DFT results

At the r²SCAN level, Rb2AgF5 (space group P4/mmm) shows a vibrational free energy (50 K) of 33 meV/atom, a vibrational free energy (100 K) of 28 meV/atom, a vibrational free energy (200 K) of 6 meV/atom, a vibrational free energy (298 K) of -27 meV/atom, a vibrational free energy (600 K) of -168 meV/atom and a vibrational free energy (1000 K) of -414 meV/atom.
At the r²SCAN level, the Pt-In compound Pt<sub>3</sub>In<sub>2</sub> (space group P6<sub>3</sub>/mmc) shows a vibrational free energy (50 K) of 21 meV/atom, a vibrational free energy (100 K) of 15 meV/atom, a vibrational free energy (200 K) of -12 meV/atom, a vibrational free energy (298 K) of -50 meV/atom, a vibrational free energy (600 K) of -210 meV/atom and a vibrational free energy (1000 K) of -483 meV/atom.
At the r2SCAN+U level, MnB<sub>2</sub>O<sub>4</sub> (space group C2/c) shows a vibrational free energy (50 K) of 110 meV/atom, a vibrational free energy (100 K) of 109 meV/atom, a vibrational free energy (200 K) of 105 meV/atom, a vibrational free energy (298 K) of 96 meV/atom, a vibrational free energy (600 K) of 40 meV/atom and a vibrational free energy (1000 K) of -83 meV/atom.
At the r2SCAN+U level, CoSb<sub>2</sub>O<sub>6</sub> (space group P-31m) shows a vibrational free energy (50 K) of 73 meV/atom, a vibrational free energy (100 K) of 72 meV/atom, a vibrational free energy (200 K) of 64 meV/atom, a vibrational free energy (298 K) of 50 meV/atom, a vibrational free energy (600 K) of -29 meV/atom and a vibrational free energy (1000 K) of -188 meV/atom.
At the r²SCAN level, Pb<sub>2</sub>TeO<sub>5</sub> (space group C2/c) shows a vibrational free energy (50 K) of 55 meV/atom, a vibrational free energy (100 K) of 51 meV/atom, a vibrational free energy (200 K) of 36 meV/atom, a vibrational free energy (298 K) of 13 meV/atom, a vibrational free energy (600 K) of -97 meV/atom and a vibrational free energy (1000 K) of -298 meV/atom.
At the r2SCAN+rVV10 level, AgIn<sub>2</sub>SbTe<sub>2</sub> (space group I-4m2) shows a vibrational free energy (50 K) of 17 meV/atom, a vibrational free energy (100 K) of 9 meV/atom, a vibrational free energy (200 K) of -23 meV/atom, a vibrational free energy (298 K) of -67 meV/atom, a vibrational free energy (600 K) of -245 meV/atom and a vibrational free energy (1000 K) of -541 meV/atom.
According to r²SCAN, A15 Nb<sub>3</sub>Pt (space group Pm-3n) has a vibrational free energy (50 K) of 25 meV/atom, a vibrational free energy (100 K) of 21 meV/atom, a vibrational free energy (200 K) of -2 meV/atom, a vibrational free energy (298 K) of -36 meV/atom, a vibrational free energy (600 K) of -183 meV/atom and a vibrational free energy (1000 K) of -437 meV/atom.
At the r2SCAN+rVV10 level, HgO<sub>2</sub> (mercury oxide) (space group C2/m) shows a vibrational free energy (50 K) of 53 meV/atom, a vibrational free energy (100 K) of 49 meV/atom, a vibrational free energy (200 K) of 30 meV/atom, a vibrational free energy (298 K) of 3 meV/atom, a vibrational free energy (600 K) of -119 meV/atom and a vibrational free energy (1000 K) of -336 meV/atom.
At the r2SCAN+U level, Sr<sub>2</sub>MnO<sub>3</sub>F (space group P4/nmm) shows a vibrational free energy (50 K) of 51 meV/atom, a vibrational free energy (100 K) of 49 meV/atom, a vibrational free energy (200 K) of 36 meV/atom, a vibrational free energy (298 K) of 15 meV/atom, a vibrational free energy (600 K) of -89 meV/atom and a vibrational free energy (1000 K) of -284 meV/atom.
At the r²SCAN level, Lu<sub>2</sub>Zr<sub>2</sub>O<sub>7</sub> (lutetium zirconium oxide) (space group C2/m) shows a vibrational free energy (50 K) of 61 meV/atom, a vibrational free energy (100 K) of 59 meV/atom, a vibrational free energy (200 K) of 47 meV/atom, a vibrational free energy (298 K) of 28 meV/atom, a vibrational free energy (600 K) of -69 meV/atom and a vibrational free energy (1000 K) of -254 meV/atom.
According to r²SCAN, Sr<sub>2</sub>GeO<sub>4</sub> (space group I4/mmm) has a vibrational free energy (50 K) of 58 meV/atom, a vibrational free energy (100 K) of 57 meV/atom, a vibrational free energy (200 K) of 47 meV/atom, a vibrational free energy (298 K) of 29 meV/atom, a vibrational free energy (600 K) of -63 meV/atom and a vibrational free energy (1000 K) of -242 meV/atom.
At the r²SCAN level, AgScS<sub>2</sub> (silver scandium sulfide) (space group C2/m) shows a vibrational free energy (50 K) of 34 meV/atom, a vibrational free energy (100 K) of 29 meV/atom, a vibrational free energy (200 K) of 8 meV/atom, a vibrational free energy (298 K) of -23 meV/atom, a vibrational free energy (600 K) of -159 meV/atom and a vibrational free energy (1000 K) of -399 meV/atom.
According to r²SCAN, NaBaP<sub>3</sub>O<sub>9</sub> (space group P2<sub>1</sub>2<sub>1</sub>2<sub>1</sub>) has a vibrational free energy (50 K) of 91 meV/atom, a vibrational free energy (100 K) of 89 meV/atom, a vibrational free energy (200 K) of 79 meV/atom, a vibrational free energy (298 K) of 63 meV/atom, a vibrational free energy (600 K) of -18 meV/atom and a vibrational free energy (1000 K) of -175 meV/atom.
According to r²SCAN, MnCoRhGe (manganese cobalt rhodium germanide) (space group F-43m) has a vibrational free energy (50 K) of 35 meV/atom, a vibrational free energy (100 K) of 33 meV/atom, a vibrational free energy (200 K) of 18 meV/atom, a vibrational free energy (298 K) of -7 meV/atom, a vibrational free energy (600 K) of -127 meV/atom and a vibrational free energy (1000 K) of -346 meV/atom.
At the r2SCAN+rVV10 level, Cd<sub>5</sub>TeSe<sub>4</sub> (space group P3m1) shows a vibrational free energy (50 K) of 20 meV/atom, a vibrational free energy (100 K) of 12 meV/atom, a vibrational free energy (200 K) of -17 meV/atom, a vibrational free energy (298 K) of -58 meV/atom, a vibrational free energy (600 K) of -227 meV/atom and a vibrational free energy (1000 K) of -511 meV/atom.
According to r2SCAN+U+rVV10, γ-FeO(OH) (space group Cmc2<sub>1</sub>) has a vibrational free energy (50 K) of 128 meV/atom, a vibrational free energy (100 K) of 127 meV/atom, a vibrational free energy (200 K) of 122 meV/atom, a vibrational free energy (298 K) of 111 meV/atom, a vibrational free energy (600 K) of 47 meV/atom and a vibrational free energy (1000 K) of -85 meV/atom.